First-principles data

Formula; Symmetry; Theory; Result; experiment
monoclinic Be4HgSe5; P21, no. 4; r²SCAN+rVV10; "density 5.54 g/cm³; energy above competing phases 33 meV/atom; cohesive energy 3.75 eV/atom"; -
hexagonal Al6FeGa2; P-62m, no. 189; r2SCAN; "shear modulus 48 GPa; Young's modulus 123 GPa"; -
orthorhombic Ag3GaI4; Cmcm, no. 63; r²SCAN+rVV10; "density 5.85 g/cm³; energy above competing phases 65 meV/atom; cohesive energy 2.59 eV/atom"; -
monoclinic Ga2Te3; P21/c, no. 14; r2SCAN; energy of formation -0.40 eV per atom; Ga2Te3 (F-43m): formation enthalpy = -193 kJ/mol, or -0.40006 eV/atom (298 K, calorimetry)
FeGa2S5; Pnma; r²SCAN+rVV10; net moment 0.00 μB per atom; -
tetragonal Ag2Mg3W5; P4/nmm, no. 129; r2SCAN; energy of formation -0.06 eV per atom; -
Hg5Ni3O8; R-3m; r2SCAN; "largest atomic moment 1.62 μB; magnetisation 0.00 T; lead of parallel spins over the best other order -29 meV per magnetic atom"; -
monoclinic BBe2HO4; C2, no. 5; r²SCAN+rVV10; energy of formation -2.52 eV per atom; -